Calculated properties

GGA-PBE predicts that a sheet of Hf3Se2S3Te has a mean nearest-neighbour distance of 2.613 angstrom, an out-of-plane distance between the outermost atoms of 3.483 angstrom, a unit cell dimension a of 6.468 angstrom, a b-axis lattice constant of 11.22 angstrom, a mean Se–neighbor distance (3 nearest neighbors) of 2.688 angstrom and a mean S–neighbor distance (3 nearest neighbors) of 2.547 angstrom. GGA-PBE gives antifluorite Be2B (111) (10.6 Å thick) a mean nearest-neighbour distance of 1.952 angstrom, a film thickness (nucleus to nucleus) of 8.848 angstrom and a minimum nearest-neighbour distance of 1.926 angstrom. GGA-PBEsol gives hexagonal In2CO (11-20) in P-6m2 (5.8 Å thick) a mean nearest-neighbour distance of 2.175 angstrom, a film thickness (nucleus to nucleus) of 4.215 angstrom and a minimum nearest-neighbour distance of 2.135 angstrom. GGA-PBEsol predicts that cubic Cu4OSe (110) in P-43m (13.2 Å thick) has a mean nearest-neighbour distance of 1.968 angstrom, a film thickness (nucleus to nucleus) of 9.851 angstrom and a minimum nearest-neighbour distance of 1.846 angstrom. GGA-PBEsol predicts that orthorhombic PtPb4 (001) in Ccce (10.0 Å thick) has a mean nearest-neighbour distance of 2.770 angstrom, a film thickness (nucleus to nucleus) of 8.882 angstrom and a minimum nearest-neighbour distance of 2.709 angstrom. GGA-PBEsol gives beta-SnTe (001) (15.7 Å thick) a mean nearest-neighbour distance of 3.022 angstrom, a film thickness (nucleus to nucleus) of 12.50 angstrom and a minimum nearest-neighbour distance of 2.965 angstrom. r2SCAN+D3(BJ) predicts that a sheet of 4H-PbI2 (3-layer stack) has a mean nearest-neighbour distance of 3.243 angstrom, an out-of-plane distance between the outermost atoms of 18.01 angstrom and a mean interlayer d-spacing of 7.125 angstrom. GGA-PBEsol gives the (001) surface of ZrRuP in Pnma (14.6 Å film) a mean nearest-neighbour distance of 2.475 angstrom, a film thickness (nucleus to nucleus) of 13.34 angstrom and a minimum nearest-neighbour distance of 2.321 angstrom. PBE+D3(BJ) predicts that a sheet of 2H-WSSe (3-layer stack) has a mean nearest-neighbour distance of 2.453 angstrom, an out-of-plane distance between the outermost atoms of 15.76 angstrom and a mean interlayer d-spacing of 6.250 angstrom. GGA-PBEsol predicts that monoclinic GeSiO4 (001) in P21 (21.1 Å thick) has a mean nearest-neighbour distance of 1.666 angstrom, a film thickness (nucleus to nucleus) of 20.67 angstrom and a minimum nearest-neighbour distance of 1.630 angstrom. GGA-PBE gives orthorhombic PtGe (001) (12.3 Å thick) a mean nearest-neighbour distance of 2.511 angstrom, a film thickness (nucleus to nucleus) of 11.43 angstrom and a minimum nearest-neighbour distance of 2.473 angstrom. GGA-PBEsol gives a (110) film of NaBi (about 12 Å thick ({100} on the underlying cubic axes), with Cd for the outermost Na) a mean nearest-neighbour distance of 3.348 angstrom, an out-of-plane distance between the outermost atoms of 9.568 angstrom and a distance from a substituted site to the nearest host atom in the film of 3.326 angstrom. GGA-PBEsol predicts that the (10-10) surface of RuNi in R-3m (6.0 Å film) has a mean nearest-neighbour distance of 2.469 angstrom, a film thickness (nucleus to nucleus) of 5.016 angstrom and a minimum nearest-neighbour distance of 2.406 angstrom. r²SCAN predicts that cubic GaSb (110) (13.0 Å thick) has a mean nearest-neighbour distance of 2.645 angstrom, a film thickness (nucleus to nucleus) of 11.40 angstrom and a minimum nearest-neighbour distance of 2.629 angstrom. r²SCAN gives monoclinic CdBiS2Br (010) in C2/m (6.0 Å thick) a mean nearest-neighbour distance of 2.609 angstrom, a film thickness (nucleus to nucleus) of 4.157 angstrom and a minimum nearest-neighbour distance of 2.437 angstrom. GGA-PBEsol predicts that the (11-20) surface of ScTaC2 in R-3m (9.5 Å film) has a mean nearest-neighbour distance of 2.132 angstrom, a film thickness (nucleus to nucleus) of 7.885 angstrom and a minimum nearest-neighbour distance of 2.039 angstrom. DFT-LDA gives rock-salt PbS (001) (14.6 Å thick) a mean nearest-neighbour distance of 2.797 angstrom, a film thickness (nucleus to nucleus) of 11.49 angstrom and a minimum nearest-neighbour distance of 2.763 angstrom. GGA-PBEsol predicts that orthorhombic IrPd2 (010) in Cmmm (11.6 Å thick) has a mean nearest-neighbour distance of 2.670 angstrom, a film thickness (nucleus to nucleus) of 9.801 angstrom and a minimum nearest-neighbour distance of 2.638 angstrom. GGA-PBE predicts that the (111) surface of bcc Fe in Im-3m (4.9 Å film) (remark: doubtful) has a mean nearest-neighbour distance of 2.412 angstrom. r2SCAN+D3(BJ) predicts that a sheet of monoclinic Mo2ReS3Se3 in Cm (2-layer stack) has a mean nearest-neighbour distance of 2.426 angstrom, an out-of-plane distance between the outermost atoms of 9.649 angstrom and a mean interlayer d-spacing of 6.302 angstrom. GGA-PBE gives the (11-20) surface of ZrTiInN in P-6m2 (4.8 Å film) a mean nearest-neighbour distance of 2.286 angstrom, a film thickness (nucleus to nucleus) of 3.437 angstrom and a minimum nearest-neighbour distance of 1.943 angstrom. GGA-PBEsol gives orthorhombic RuNi3 (100) in Pmmn (8.2 Å thick) a mean nearest-neighbour distance of 2.458 angstrom, a film thickness (nucleus to nucleus) of 6.102 angstrom and a minimum nearest-neighbour distance of 2.436 angstrom. GGA-PBEsol predicts that orthorhombic CrB4 (110) in Immm (7.3 Å thick) has a mean nearest-neighbour distance of 1.768 angstrom, a film thickness (nucleus to nucleus) of 5.551 angstrom and a minimum nearest-neighbour distance of 1.641 angstrom. GGA-PBE gives orthorhombic FePd3 (110) in Pmmm (8.9 Å thick) a mean nearest-neighbour distance of 2.650 angstrom, a film thickness (nucleus to nucleus) of 6.790 angstrom and a minimum nearest-neighbour distance of 2.578 angstrom. GGA-PBEsol predicts that orthorhombic Si2CGe (100) in Pmn21 (6.7 Å thick) has a mean nearest-neighbour distance of 1.981 angstrom, a film thickness (nucleus to nucleus) of 6.203 angstrom and a minimum nearest-neighbour distance of 1.808 angstrom. GGA-PBE predicts that rhombohedral ZrTiC2 (11-20) in R-3m (4.8 Å thick) has a mean nearest-neighbour distance of 2.173 angstrom, a film thickness (nucleus to nucleus) of 3.139 angstrom and a minimum nearest-neighbour distance of 2.132 angstrom. GGA-PBE gives tetragonal PdSi (001) in P4/nmm (15.1 Å thick) a mean nearest-neighbour distance of 2.468 angstrom, a film thickness (nucleus to nucleus) of 13.26 angstrom and a minimum nearest-neighbour distance of 2.392 angstrom. GGA-PBE predicts that the (100) surface of TaNbO5 in Pmn21 (9.6 Å film) has a mean nearest-neighbour distance of 1.880 angstrom, a film thickness (nucleus to nucleus) of 8.683 angstrom and a minimum nearest-neighbour distance of 1.787 angstrom. GGA-PBEsol predicts that B1 CdO (001) (9.4 Å thick) has a mean nearest-neighbour distance of 2.344 angstrom, a film thickness (nucleus to nucleus) of 7.062 angstrom and a minimum nearest-neighbour distance of 2.336 angstrom. r2SCAN+D3(BJ) gives a sheet of vulcanite CuTe (thickness 1 layer) a mean nearest-neighbour distance of 2.586 angstrom, an out-of-plane distance between the outermost atoms of 3.828 angstrom, a unit cell dimension a of 3.256 angstrom and a b-axis lattice constant of 3.935 angstrom. r2SCAN+D3(BJ) predicts that a sheet of monoclinic Bi2InSbTe6 in Pm (thickness 1 layer) has a mean nearest-neighbour distance of 2.996 angstrom, an out-of-plane distance between the outermost atoms of 7.436 angstrom, a unit cell dimension a of 4.317 angstrom and a b-axis lattice constant of 7.481 angstrom. GGA-PBE gives the (110) surface of zinc-blende AlAs in F-43m (10.1 Å film) a mean nearest-neighbour distance of 2.465 angstrom, a film thickness (nucleus to nucleus) of 8.554 angstrom and a minimum nearest-neighbour distance of 2.444 angstrom.